Calculated properties

Within r²SCAN with a full core hole, an O atom (neighbours Ga at 1.81 Å (which has 4 O), Zn at 1.99 Å (4 O), In at 2.06 Å (4 O); 1.8 Å from the defect) at an O vacancy (charge +2; the missing O was bonded to 3 In and 1 Ga; nearest metals Ga at 2.1 Å, In at 2.4 Å, In at 2.4 Å, In at 2.6 Å and In at 3.1 Å) in amorphous InGaZnO4 of low density (5.53 g/cm³) (1 eV broadening, energy scale calibrated to ZnO's measured peak) (remark: not checked against measurements; a learned potential made the glass) is found to have an O K-edge XANES peak height (absolute cross section, peak 1 of 3) of 0.68 Mb, a cross section at the 2nd of 3 maxima in the O K-edge NEXAFS of 1.14 Mb and a photoabsorption cross-section σ at the 3rd of 3 O K-edge peaks of 0.46 Mb.